DFT results

Q: What does WC give for L12 Fe3Ga (+3% uniaxial strain along [001])?
A: The magnetic moment is 1.7 μB/atom.